Computed values

bare GaN(10-10), C atom (in C5HF6O2; bonded to O and 2 C) of reacted hexafluoroacetylacetone (enol) (split into C5HF6O2 (on Ga and N) and H (on N)), coverage 1.01 per nm²
functional: r2SCAN on r2SCAN+rVV10 geometries
remark: other products may be lower
Bader charge of C (ground state): 0.55 e
Bader charge of C (with the core hole, counting its charge): -0.50 e
adsorbate's gain of Bader electrons with the core hole (which overstates the charge transfer): 0.26

Ge in place of one Ti atom 3.8 Å below the Si/Ti-terminated Ti5Si3(0001) surface
functional: BEEF-vdW on rescaled rev-vdW-DF2 geometries
remark: the same calculation in rev-vdW-DF2 missed its lab check on pure metals
substitution energy (Ge taken from solid Ge, Ti returned to solid Ti): 2.09 eV

zinc-blende InP, H-vacancy pair (Hᵢ–V(In)), charge -1, spin 1/2, about Cs symmetry, nucleus: H with 1 P at 1.42 Å, part of the defect, 3.41 Å from the atom with the most spin
functional: DD-PBE0 on HSE06 geometries
isotropic ¹H hyperfine coupling a: 0.61 MHz
axial ¹H hyperfine coupling b (A∥ = a + 2b): 1.78 MHz
net spin on the atom (in its Voronoi cell): 0.012 electrons

individual Y atom on the (111) surface of Cu
functional: r2SCAN+rVV10
remark: this method missed its lab check on barriers
hopping diffusion barrier in the easiest direction: 0.017 eV

a free-standing (111) film of 5 cation layers cut from rhombohedral (R3) HfO2, indexed on a 5.1 × 5.1 × 5.1 Å cell, with 2 × (O replaced by 2 F) on each face per 44 Å² cell, faces named by its polarization as cut
functional: PBEsol on r2SCAN+rVV10 geometries
remark: not checked against measurements; the film left that phase as it relaxed, and what it became depends on the search
excess energy per surface area (mean of both faces, relative to the crystal and free HF and H2O at 0 K): -0.511 J/m²
energy relative to the bulk monoclinic (P21/c) phase and free HF and H2O at 0 K: 51.9 meV per cation
vacuum level at the polarization's positive face minus that at its negative face: 0.00 eV

Cu substituting for Co at the coincidence interface of Si-terminated CoSi2(111) with bcc Ta(110), one solute atom per 1.22 nm², matched at 5:8 surface cells, rotated by 24.7°, Ta strained by 0.5% and -1.5%
functional: r²SCAN
remark: not checked against measurements; an idealized interface, with no sites tried inside the Ta
segregation energy from a substitutional site in bulk CoSi2 (negative if bound) (most stable site): 0.05 eV

P diffusion in fcc Ir (bulk)
functional: r²SCAN
remark: this method missed its lab check
activation energy including any defect formation: 2.13 eV

bixbyite In₂O₃ (Ia3̄, #206), Zn-Al pair (ZnIn–AlIn), charge 0, spin 1/2, on the In site with 6 O at a mean 2.18 Å and the In site with 6 O at a mean 2.19 Å, about C1 symmetry
functional: DD-PBE0 on HSE06 geometries
remark: a lower, rearranged state exists
net spin on all the Al atoms: -0.01 electrons
net spin on all the In atoms: -0.01 electrons
net spin on all the O atoms: 1.03 electrons
net spin on all the Zn atoms: 0.00 electrons

HfB2 (P6/mmm), Fe migration by the vacancy mechanism, on Hf's site, paired with a vacancy of Hf, rich limits set by the pure elements or spontaneous vacancies, ignoring other compounds
functional: PBEsol on r2SCAN geometries
remark: the same calculation in r2SCAN missed its lab check; may not be converged with the cell's size; an upper bound; diffusion in real samples may be far faster
activation energy of diffusion with equilibrium vacancies (Hf-rich): 10.25 eV
activation energy of diffusion with equilibrium vacancies (B-rich): 7.02 eV

O vacancy with added NH near the a-SiO₂/a-InGaZnO₄ interface, 0.3 Å into the amorphous SiO2 from interface 1
functional: TASK
remark: one site in one model; the passivant doesn't stay bonded at the defect; includes a wider rearrangement of the stack; an unsure charge correction; the same calculation in HSE06 missed its lab check
transition level above valence band of amorphous InGaZnO4 (+6/+3): 0.03 eV

pristine Ge(100) in the p(2×2) asymmetric-dimer structure, band of the Ge-O stretch of O bonded to Ge and Mo (one mode per cell) at the reacting site before the step MoO2Cl* → MoO2* + Cl* (earlier: MoO2Cl2 dissociates at its bond to Cl), 1.3 nm² cell
functional: PBEsol
remark: not checked against measurements; rough, from few k-points
infrared intensity (per cell, summed over both in-plane directions): 310 km/mol

amorphous InZnO_x (In/Zn = 1/1), O atom (bonded to 1 In and 2 Zn; 3.32 Å from the defect) at an O vacancy (charge 0; the missing O was bonded to 1 In and 3 Zn; nearest metals In at 1.5 Å, Zn at 1.9 Å, Zn at 2.2 Å, Zn at 2.9 Å and Zn at 3.3 Å)
functional: r²SCAN
remark: such values missed their lab check; a learned potential made the glass
quadrupole coupling C_Q of ¹⁷O: 3.85 MHz
field-gradient asymmetry η: 0.78

anatase TiO₂, N-Mg pair (NO–MgTi), charge 0, C1 symmetry, local vibrational mode: the only one, mainly a stretch of O-N
functional: RPBE at r2SCAN's lattice
remark: its lab check passed, but had no case like this
harmonic wavenumber: 1024 cm-1

Ti atom dissolved interstitially in amorphous HfAl₂O₅, charge 0, mean over cells
functional: r2SCAN+rVV10 on r2SCAN geometries
remark: not checked against measurements; a learned potential made the glass; an electronic state is unsure; a lower path may be missing; charge or spin leaves the guest in some cells
barrier to migrate 10 Å from its lowest site: 3.19 eV

α-Al₂O₃ (R3̄c, #167), H-Ca pair (Hᵢ–Ca(Al)), charge -1, spin 1/2, about C1 symmetry, nucleus: Al with 6 O at 1.84 to 1.98 Å and 1 H at 1.91 Å, 1.91 Å from the atom with the most spin
functional: HSE06
remark: this charge is never the stable one; the isotropic part lacks core polarization
isotropic ²⁷Al hyperfine coupling a: -29.0 MHz
axial ²⁷Al hyperfine coupling b (A∥ = a + 2b): 3.25 MHz

Zr(CH₃)F₃* on Al-terminated D0₂₃ (tI16) ZrAl₃(110)
functional: optB88-vdW//rev-vdW-DF2
remark: the same calculation in rev-vdW-DF2 missed its lab check
formation energy (against Zr(s), CH4(g), HF(g) and H2(g)): -6.60 eV

α-cristobalite SiO₂(101) surface with 4.9 single silanol groups per nm², band of the O-H stretch of weakly hydrogen-bonded OH bonded to Si (the lower in wavenumber of 2 such; one mode per cell) at the reacting site before the step O-Hf(C5H5)2Cl* + H2O → O-Hf(C5H5)2(OH)* + HCl (earlier: HfCp2Cl2 binds at O-H and loses Cl as HCl), 1.6 nm² cell
functional: PBEsol
mean length of the stretching bonds: 0.982 Å

amorphous InGaZnO_x (In/Ga/Zn molar ratio 1/3/2), Ga atom (bonded to 5 O; to 4 O without the defect; 3.44 Å from the defect) at an O vacancy holding one H (charge +1; as H on metal; the missing O was bonded to 3 Ga; nearest metals Ga at 1.8 Å, Ga at 1.8 Å, Ga at 3.3 Å, Ga at 3.4 Å and Ga at 3.4 Å)
functional: HSE06 on r2SCAN geometries
remark: such values missed their lab check; a learned potential made the glass
quadrupole coupling C_Q of ⁷¹Ga: -23.9 MHz

single V atom adsorbed on clean AlN(101̄0)
functional: HSE06//r2SCAN+rVV10
remark: the same calculation in r2SCAN+rVV10 missed its lab check on barriers; assumes that the spin changes freely along the path
hopping diffusion barrier in the easiest direction: 0.415 eV
hopping diffusion barrier in the second easiest direction: 1.726 eV

the sublimation Zr2(C6H15NSi)2(NMe2)4(s) → Zr2(C6H15NSi)2(NMe2)4(g) (C6H15NSi has SMILES CC[Si]([N-2])(CC)CC), molecular crystal, space group P21/c, 2 formula units per primitive cell, hypothetical packing copied from the Ti analogue
functional: rev-vdW-DF2
remark: this method missed its lab check on differences between like compounds
change in zero-point energy on sublimation: -1.2 kJ/mol

zinc-blende SiGe, Fe at the Si position (FeSi), an ordered alloy, charge -1, spin 5/2, about Td symmetry, nucleus: Fe with 4 Ge at 2.43 Å, part of the defect and with the most spin
functional: HSE06
remark: transition-metal guests' couplings missed their lab check; the ground state is unsure; the orbital term is left out, and may be large
isotropic ⁵⁷Fe hyperfine coupling a: -6.28 MHz
axial ⁵⁷Fe hyperfine coupling b (A∥ = a + 2b): 0.00 MHz

aqueous conversion of [Cr(C3H3O4)(H2O)4]²⁺ (octahedral, quartet, ligand bound by 2 carboxyl O, protonated at carboxyl O) to [Cr(C3H3O4)(H2O)5]²⁺ (octahedral, quartet, ligand bound by 1 carboxyl O, protonated at carboxyl O), balanced by liquid water; ligand, in any protonation state: malonate
functional: PBE0-D3(BJ)/SMD//B3LYP-D4 with no outer waters
remark: not checked against measurements
standard Gibbs energy change at 25 °C: -3.6 kJ/mol

entrance-channel complex for gas-phase formation of Ta(SiClF₂)(CH₃)₃Cl from Ta(CH₃)₃Cl₂ and SiF₂ by insertion, singlet
functional: PW6B95-D3(BJ)//ωB97X-D3(BJ)
remark: not checked against measurements
enthalpy at 298 K relative to the separated reactants: -21.4 kJ/mol

the reaction Co(CO)3(NO)* → Co(CO)3* + NO* on Si-terminated CoSi2(111) precovered with 5.4 I per nm², 1.12 nm² cell
functional: RPBE//rev-vdW-DF2
remark: the clean surface's value is doubtful; only an estimate, as no saddle converged
energy of the transition state less that on the clean surface, both relative to the gas: 1.80 eV